Simulation summary

gas-phase reaction AgCp → Ag + Cp | ωB97M(2)//PBE0-D3(BJ) (remark: not checked against measurements) | bond dissociation enthalpy at 298 K 153.7 kJ/mol